formula & system & functional & remark & ground-state partial charge on C from Bader analysis [e] & C Bader charge (core-hole state, incl. hole charge) [e] & screening electrons gained by the adsorbate with the core hole (Bader count, which overstates charge transfer) & initial-state ΔBE(C 1s) range across like atoms (max − min) [eV] \\
\hline
bare CoSi2(111), ending in a Si-Co-Si trilayer & C atom (bonded to 3 H and C; C-C 1.53 Å; one of 2 alike) of intact adsorbed AlEt3, coverage 0.91 per nm² & r²SCAN on r²SCAN+rVV10 geometries & at best metastable, as a reacted form is lower & 0.02 & -1.08 & 0.35 & 0.22 \\